HSE predicts that MgHfZn (No. 129) has an electronic DOS in a window of about ±0.2 eV centered on the Fermi energy of 0.415 states/eV per atom.

r²SCAN gives the Ir5CuAl4 (110) surface (No. 123) (4.2 Å thick) a surface energy per unit area of 2.39 J m⁻².

r²SCAN predicts that CdSrCa3O5 (No. 8) has an energy relative to the composition-weighted average of CdSr4O5 and CdCa4O5 in their C2/m forms of 15.08 meV/atom.

rVV10 predicts that an isolated sheet of WMo2S6 (No. 8) (4-layer slab) (remark: doubtful) has an electron affinity χ of 4.67 eV.

GGA-PBEsol gives a neutral Al vacancy (4-fold site) in Al4Ta2C5 (C2/m) (33-atom cell, from the pure elements) a defect formation energy of 4.58 eV.

HISS gives the (10-10) surface of CoIn (P6/mmm) (10.4 Å film) a net magnetic moment μ of 0.87 μB/atom.

r²SCAN gives the point defect Al_In (site 4 of 4) in In6P5As (No. 25) (1 out of 12) a cell parameter a of 4.177 angstrom, a b of 12.52 angstrom, a c lattice constant of 5.897 angstrom, a mean distance between the dopant and its 4 nearest neighbours of 2.431 angstrom and a change in cell volume per atom of -1.877 %.

r²SCAN gives Sc3Ag2Ga4 (No. 12) an electronic DOS in a window of about ±0.2 eV centered on the Fermi energy of 0.536 states/eV per atom.

EAM (force field) gives Ti4FePd3 (P4/mmm) a bulk modulus K of 124 GPa.

DFT-LDA predicts that In4AlP4As (No. 119) has a calculated E_g (direct) of 0.557 eV.

GGA-PBEsol predicts that the point defect Cr_Fe (9-fold site) in Fe3Al4 (No. 139) (1 out of 15) (remark: doubtful) has a substitution energy of 0.44 eV.

r²SCAN gives Ag2SnS2Se (No. 36) an E_form of -0.31 eV/atom.

AM05 gives the Ti2CoGa (110) surface (No. 123) (3.9 Å thick) (remark: doubtful: it includes the strain energy of another functional's geometry) a surface energy per unit area of 1.95 J m⁻².

r2SCAN+SOC predicts that the point defect Zn_In in Mg3Au2In (No. 26) (1 out of 4) (remark: doubtful: it includes the strain energy of another functional's geometry) has a substitution energy of 0.24 eV.

r²SCAN gives the neutral point defect V_S (site 1 of 3) in In2Ga2S5Se (No. 5) (30-site supercell, all Δμ = 0 relative to the elemental phases) a defect formation energy of 1.45 eV.

PET-MAD-S 1.6 (machine-learned potential) predicts that V substituting for Ti in ZrTiPd2Cu2Al2 (P-4m2) (1 in 4) has a substitution energy of 1.25 eV.